1. monoclinic La2FeS4 [P21/m]: HSE06+D3 maximum local magnetic moment 3.33 Bohr magnetons, saturation magnetization 0.00 T, FM stabilisation energy against the most favourable competing order -65 meV per magnetic atom
2. tetragonal Li4MgMnN4 [I-42m]: r²SCANh magnetic moment 0.1 μB per atom
3. Li7Mn9Rh7O32 [R3m], element: Li: r²SCAN+U average binding energy per Li atom 4.57 eV, average potential vs. Li metal for complete Li removal 4.57 V, volume change upon lithium uptake relative to the lithium-free structure 0.1 %, energy of the fully Li-extracted structure relative to competing phases 163 meV per atom, maximum lattice strain upon complete lithium deintercalation 0.2 %
4. monoclinic Y2ZnNiSe5 [C2/m]: r²SCAN+rVV10 maximum local magnetic moment 1.09 Bohr magnetons, saturation magnetization 0.00 T, absolute DOS spin polarization at EF 0.00 %, FM stabilisation energy against the most favourable competing order -19 meV per magnetic atom